When the reaction [C6H4N3]* + HfCl4 → Cl* + [C6H4N3]HfCl3 at a full inhibitor layer of benzotriazole (bound by benzotriazole + NH2* → C6H4N3* + NH3; 3.4 per nm²), less one molecule per cell, on a-Si3N4 surface bearing 4.3 NH2 groups and 4.3 NH groups per nm² (supercell area of 1.16 nm²) is calculated with r²SCAN+rVV10 (remark: an unconfirmed saddle; one patch of a glass that a learned potential made; the slab has a lower form), the length of the reacting Hf–N bond in the transition-state structure is 3.01 angstrom, the length of the reacting Cl–Si bond in the transition-state structure is 2.21 angstrom, the length of the reacting Hf–Cl bond in the transition-state structure is 2.64 angstrom and the length of the reacting N–Si bond in the transition-state structure is 2.63 angstrom. When the reaction Hf(NMe2)4 → Hf(NMe2)3* + NMe2* (Hf(NMe2)4 = tetrakis(dimethylamido)hafnium) at a full inhibitor layer of pyridine (bound by pyridine → C5H4N* + ½ H2; 4.7 per nm²) on bare W(110) (1.48 nm² cell) is calculated with r²SCAN+rVV10 (remark: an unconfirmed saddle; the inhibitors move aside, over an unknown barrier), the length of the reacting Hf–N bond in the transition-state structure is 3.23 angstrom and the length of the reacting N–W bond in the transition-state structure is 2.25 angstrom.